First-principles data

Crystal  Space group  Case  Theory  Spread of the adsorption energy of N over BEEF-vdW's ensemble [eV]
hexagonal MgPtSm  P-62m, no. 189  (11-20) surface plane  the study of adsorption in BEEF-vdW (on RPBE's structures)  0.39
rhombohedral Ag2Al7Ca3  R-3m, no. 166  (10-11) surface plane  the study of adsorption in BEEF-vdW (on RPBE's structures)  0.51
rhombohedral Dy2SSe  R3m, no. 160  (01-12) surface plane  the study of adsorption in BEEF-vdW (on RPBE's structures)  0.31
monoclinic As3Mo2P  Cm, no. 8  (20-1) surface plane  the study of adsorption in BEEF-vdW (on RPBE's structures)  0.15
tetragonal Ge3Ta4V  I4/mcm, no. 140  (101) surface plane, slab: large  the study of adsorption in BEEF-vdW (on RPBE's structures)  0.24